DFT results

We ran r2SCAN on ThSmN2 (space group #166) and found that its G-modulus is 98 GPa and its elastic modulus (E) is 246 GPa.
We ran r2SCAN on WNb5 (space group #65) and found that its G-modulus is 30 GPa and its elastic modulus (E) is 85 GPa.
We ran r2SCAN on Al2FeMn (space group #123) and found that its G-modulus is 77 GPa and its elastic modulus (E) is 189 GPa.
We ran r²SCAN+U on VMg30CaO32 (space group #123) and found that its G-modulus is 130 GPa and its elastic modulus (E) is 308 GPa.
When NiHf2N2 (space group P-3m1) is calculated with r2SCAN, the G-modulus is 29 GPa and the elastic modulus (E) is 82 GPa.
When Cr11Mo5 (space group #6) (nonmagnetic calculation) is calculated with r²SCAN+rVV10, the G-modulus is 131 GPa and the elastic modulus (E) is 339 GPa.
We ran r2SCAN on V2F7 (space group #60) and found that its G-modulus is 23 GPa and its elastic modulus (E) is 53 GPa.
When Co3Si (space group #194) is calculated with r2SCAN, the G-modulus is 78 GPa and the elastic modulus (E) is 209 GPa.
When LiKSO4 (space group #33) is calculated with r2SCAN, the G-modulus is 17 GPa and the elastic modulus (E) is 44 GPa.
When Cu3Ni (space group #221) is calculated with r2SCAN, the G-modulus is 58 GPa and the elastic modulus (E) is 158 GPa.
We ran r2SCAN on Ba4Hf3TiO12 (space group P4/mmm) and found that its G-modulus is 111 GPa and its elastic modulus (E) is 275 GPa.
When AlSc3C4 (space group #71) is calculated with r2SCAN, the G-modulus is 136 GPa and the elastic modulus (E) is 323 GPa.
When zinc-blende GaP (space group #216) is calculated with r²SCAN+rVV10, the G-modulus is 58 GPa and the elastic modulus (E) is 143 GPa. In the lab, it shows a shear modulus of 56.5 GPa and a Young's modulus of 140 GPa.
We ran r2SCAN on ordered Sc1.5Ga0.5N (space group #194) and found that its G-modulus is 101 GPa and its elastic modulus (E) is 243 GPa.
We ran r²SCAN+rVV10 on Co3Ca2As4 (space group #115) and found that its G-modulus is 58 GPa and its elastic modulus (E) is 144 GPa.
When Ba2Al3Ge (space group Pmm2) is calculated with r2SCAN, the G-modulus is 34 GPa and the elastic modulus (E) is 81 GPa.
We ran r2SCAN on InMg2PN4 (space group #31) and found that its G-modulus is 84 GPa and its elastic modulus (E) is 213 GPa.
We ran r2SCAN on B2 GaNi (space group #221) and found that its G-modulus is 51 GPa and its elastic modulus (E) is 140 GPa.
When IrRuCa2O6 (space group #12) is calculated with r2SCAN, the G-modulus is 87 GPa and the elastic modulus (E) is 224 GPa.
When RbCaAs (space group P4/nmm) is calculated with r²SCAN+rVV10, the G-modulus is 12 GPa and the elastic modulus (E) is 31 GPa.
When Zn2LiF5 (space group #15) is calculated with r2SCAN, the G-modulus is 28 GPa and the elastic modulus (E) is 74 GPa.
We ran r²SCAN+U on Cu5V2O10 (space group P-1) and found that its G-modulus is 36 GPa and its elastic modulus (E) is 92 GPa.
When AlSmSrO4 (space group #107) is calculated with r2SCAN, the G-modulus is 104 GPa and the elastic modulus (E) is 259 GPa.
We ran r2SCAN on InY3Se6 (space group #146) and found that its G-modulus is 21 GPa and its elastic modulus (E) is 58 GPa.